Within PBE+rVV10L, a (100) surface slab of Ni3Pt2Co (about 13 Å thick, orientation given in the ordered crystal's axes, with aluminum in place of the outermost platinum) is found to have a calculated energy gap of 0.00 eV.
Within DFT-r2SCAN, a (111)-oriented surface of vacancy-ordered double perovskite Rb2TeCl6 (18.3-Å-thick slab) (remark: doubtful: it includes the strain energy of another functional's geometry) is found to have a γ_surf of 0.08 J/m^2.
Within DFT-PBE, the neutral Li interstitial (Li_i) in WO3 (No. 113) (periodic cell with 32 atoms) is found to have a max. displacement of host atoms of 0.220 Å.
Within HSE03, a neutral Mg-on-Si antisite in Mg2GeSiO6 (R3) (40-atom cell) is found to have a calculated widest band gap in the vicinity of the Fermi level of 5.310 eV, a calculated ε(lowest unoccupied) − ε(highest occupied) of 0.131 eV, a total spin magnetic moment of the cell of 2 μB and a maximum local spin moment of 0.253 μB.
A neutral Ti-on-Nb antisite in TiNbSi4 (Amm2) (30-atom cell) was studied in DFT-PBE, where its electronic density of states near the Fermi level (within about 0.4 eV) equals 0.394 states/eV per atom.
A (110)-oriented surface of zinc blende BiGa (11.2-Å-thick slab) was studied in DFT-r2SCAN (remark: doubtful: so small a gap may close between the k-points), where its calculated energy gap equals 0.09 eV.
Within DFT-PBEsol, the (10-10) surface of delafossite CuInO2 (R-3m) (3.8 Å film) is found to have a work function φ of 5.44 eV.
Al2GaScIn2N6 (No. 8) was studied in PET-OMat-S+D3(BJ) (machine-learned potential), where its polycrystalline shear modulus in the Voigt-Reuss-Hill approximation equals 71.21 GPa, its E_VRH equals 185.4 GPa, its maximum phonon frequency at Γ (simulation cell) equals 762.1 cm-1, its mixing energy relative to InGaAlN3 and InScAlN3 in the Cm structure equals 5.607 meV atom⁻¹, its Hill-averaged Poisson ratio equals 0.302 and its longitudinal acoustic velocity (polycrystalline average) equals 6.949 km s⁻¹.
Within PET-OMat-S (machine-learned potential), ordered W0.5Mo0.5Si2 (No. 11) is found to have a B0 of 209 GPa.
Within PET-OMat-S (machine-learned potential), a (001)-oriented surface of TiGe2O6 (No. 15) (5.2-Å-thick slab) is found to have a γ_surf of 1.05 J/m^2.
A (001)-oriented surface of AuPt3 (No. 15) (9.1-Å-thick slab) was studied in DFT-PBEsol, where its electronic density of states near the Fermi level (within about 0.2 eV) equals 1.283 states/eV per atom.
Hf2TiN3 (C2/m) was studied in DFT-PBEsol, where its formation energy per atom equals -1.96 eV/atom.
A (11-20)-oriented surface of wurtzite ZnS (11.3-Å-thick slab) was studied in PET-MAD-S 1.6+D3(BJ) (machine-learned potential), where its γ_surf equals 0.66 J/m^2.
Within DFT-PBE, the (010) surface of NbMo (Cmmm) (13.6 Å film) (remark: doubtful: it includes the strain energy of another functional's geometry) is found to have a γ_surf of 2.52 J/m^2.
Within SCAN, ordered Al0.25Ga0.75P (No. 215) is found to have a formation energy per atom of -0.53 eV/atom.
Within DFT-PBE, the (10-10) surface of LaY (R-3m) (7.4 Å film) is found to have an electronic density of states near the Fermi level (within about 0.2 eV) of 1.978 states/eV per atom.
Ga substituting for Zn in NiZnSe2 (R-3m) (under -1.6% of biaxial strain in the (0001) plane ({111} on the underlying cubic axes), 1 in 7) was studied in DFT-PBE, where its unit cell dimension a equals 3.573 Å, its length of lattice vector c equals 18.66 Å, its mean dopant–neighbour distance over the 6 closest atoms equals 2.729 Å and its relative change in volume per atom equals 0.504 %.
Within PBE+D3(BJ), the (110) surface of zinc-blende GaAs (F-43m) (4.0 Å film) is found to have an EA of 3.67 eV. In the lab, it shows an electron affinity of 4.07 eV (single crystal, (110) face, photoelectric threshold minus gap).
Within PBE+D3(BJ), a 2D sheet of GeP (No. 12) (3-layer slab) is found to have a hole effective mass mh* harmonically averaged over directions of 0.289 m_e.
Within rev-vdW-DF2, a (110)-oriented surface of B2 AgSc (No. 221) (12.2-Å-thick slab) is found to have a work function φ of 3.84 eV.
The (110) surface of K2ClBr (P4/mmm) (6.6 Å film) was studied in DFT-PBE, where its EA equals 1.53 eV.
Within PET-MAD-S 1.6 (machine-learned potential), ordered Hf0.8Zr0.2N (No. 71) is found to have a volume of 11.7 A^3/atom.
Ti2GeO6 (No. 5) was studied in DFT-PBEsol (remark: doubtful), where its hole effective mass mh* harmonically averaged over directions equals 2.539 m_e.
A Cl-on-Se substitution (Cl_Se) in clausthalite (PbSe) (site fraction 1/16) was studied in DFT-r2SCAN, where its unit cell dimension a equals 6.185 Å, its mean dopant–neighbour distance over the 6 closest atoms equals 3.185 Å and its relative change in volume per atom equals 0.312 %.
A (110)-oriented surface of RbCl (No. 221) (13.7-Å-thick slab) was studied in PBEsol+D3, where its γ_surf equals 0.40 J/m^2.
Cl substituting for S (next to 3 Mo) in TaMoS2Se2 (P3m1) (under -1.5% of biaxial strain in the (0001) plane, 12.5% Cl) was studied in r2SCAN+rVV10 (remark: doubtful: the average over energy may be far from the value at the Fermi level itself, and can even change the other way), where its electronic density of states near the Fermi level (within about 0.4 eV) equals 0.421 states/eV per atom.
Within PET-OMat-S (machine-learned potential), a 2D sheet of HfSeTe (No. 156) (1 monolayer) (remark: doubtful: it includes the strain energy of another functional's geometry) is found to have a formation energy per atom of -1.08 eV/atom.
Ta2O5 (No. 55) was studied in DFT-PBEsol, where its average electron effective mass equals 0.72 m_e.
A (10-10)-oriented surface of CoRe3 (No. 194) (13.8-Å-thick slab) was studied in DFT-PBEsol (remark: doubtful: it includes the strain energy of another functional's geometry), where its γ_surf equals 3.82 J/m^2.
Within DFT-PBE, a (010)-oriented surface of BiSbSTe2 (No. 12) (4.2-Å-thick slab) is found to have an EA of 3.68 eV.
Within DFT-PBE, Hf3TiSi2C6 (P31m) is found to have a hole effective mass mh* harmonically averaged over directions of 0.620 m_e.
In2Si2O7 (C2/m) was studied in DFT-HSE06, where its calculated energy gap equals 4.74 eV.